First-principles data

Q: What does RPBE//rev-vdW-DF2 give for CO2* → CO* + O* on Ir(111) at a CO precoverage of 3.9 nm⁻² (1.03 nm² cell)?
A: The reverse activation barrier from the separately adsorbed products is 1.31 eV, the energy of the transition state relative to the gas-phase reactant is 1.51 eV and the energy of the transition state less that on the clean surface, both relative to the gas is 0.42 eV.

Q: What does r2SCAN+rVV10//rev-vdW-DF2 give for the reaction HI* → H* + I* on Ru(0001) precovered with 2.5 acac per nm² (1.59 nm² cell, acac: acetylacetonate) (remark: the same calculation in rev-vdW-DF2 missed its lab check on clean surfaces' barriers; the layer rearranges into a higher form than its reference, and a lower one may exist; a lower path, on which other bonds change too, may exist; the saddle is mainly another motion than the bond's breaking)?
A: The reverse activation barrier from the separately adsorbed products is 2.98 eV.

Q: What does optB88-vdW//rev-vdW-DF2 give for the reaction HCHO* → HCO* + H* on Mo(110) precovered with 10.7 O per nm² (1.12 nm² cell) (remark: the same calculation in rev-vdW-DF2 missed its lab check on clean surfaces' barriers; the layer rearranges into a lower form than its reference; the layer has a lower arrangement that the search missed)?
A: The reverse activation barrier from the separately adsorbed products is 0.96 eV.